Simulation summary

Compound; Space group; Case; Functional; Remark; Formation energy [eV per atom]; expt.
Sn3SSe2; No. 71; -; PBE; -; -0.4; -
ordered Sn0.25Ge0.75S0.25Se0.75; No. 160; -; PBE; -; -0.3; -
chalcopyrite CuAlSe2; I-42d; -; PET-OMAD-S+D3(BJ) (machine-learned potential); -; -0.5; -
Pd3PbS4; No. 47; -; r²SCAN; doubtful: it includes the strain energy of another functional's geometry; -0.4; -
ZnCdMgSe3; No. 156; -; AM05; doubtful: it includes the strain energy of another functional's geometry; -0.8; -
ZnSCl; P21/m; -; LDA; doubtful: it includes the strain energy of another functional's geometry; -0.8; -
Sn2CGe; No. 156; -; LDA; doubtful: it includes the strain energy of another functional's geometry; 0.7; -
Ti4TaHf3Si8; No. 6; -; PET-OMat-S (machine-learned potential); -; -0.7; -
HfSnPb2O6; No. 123; -; SevenNet-l3i5 (machine-learned potential); -; -2.0; -
FePb2Se2Te; No. 156; -; PBE; doubtful: it includes the strain energy of another functional's geometry; -0.2; -
Ba2Cu2CS; P-6m2; -; WC; doubtful: it includes the strain energy of another functional's geometry; -0.2; -
CoPdCaSb2; No. 115; -; PBE; -; -0.4; -
lanthanum lutetium oxide; No. 12; -; MACE-MPA-0 (machine-learned potential); -; -3.6; -
Co3Ru; No. 187; -; WC; doubtful: it includes the strain energy of another functional's geometry; 0.2; -
PbScPI2; No. 187; -; rVV10; -; -0.7; -
defect chalcopyrite zinc thiogallate; -; -; PBEsol; -; -0.8; -
VTiHfN3; No. 164; ordered P-3m1 structure with 33% unlike-atom pairs; PBE; doubtful: it includes the strain energy of another functional's geometry; -1.6; -
AuFe3Si6; No. 166; -; PBE; -; -0.2; -
HgKAs3O6; No. 146; -; LDA; -; -1.3; -
Co2PtNiSi4; Pm; -; PBEsol; -; -0.7; -
ordered Ta0.25Nb0.75N; No. 156; -; MACE-MPA-0 (machine-learned potential); -; -0.8; -
Sn2Si2Ge3C; Fmm2; -; PBE; -; 0.3; -
AgAl; R-3m; started as CuPt type; PW91; doubtful: it includes the strain energy of another functional's geometry; 0.0; -
BiSnSbSe4; No. 160; -; PET-MAD-S 1.6 (machine-learned potential); doubtful: it includes the strain energy of another functional's geometry; -0.4; -
MoTaV2C4; No. 12; -; PBE; doubtful: it includes the strain energy of another functional's geometry; -0.4; -
rock-salt CdS; Fm-3m; -; SevenNet-0 (machine-learned potential); doubtful: it includes the strain energy of another functional's geometry; -0.5; CdS (P63mc): formation enthalpy -144 kJ/mol (298 K)
Pb3S2Se; No. 65; -; PET-OMAD-S (machine-learned potential); -; -0.5; -
Ti4EuO9; No. 59; -; PBE+U; -; -3.5; -
AuSbSSe; No. 160; -; PBEsol; -; -0.1; -
Mo3TaSe8; No. 44; -; PBE+D3(BJ); -; -0.7; -
ordered Si0.25Ge0.75; No. 187; -; PBE; -; 0.0; -
vanadium monoselenide; No. 194; -; PBE; "not the ground state; doubtful"; -0.5; -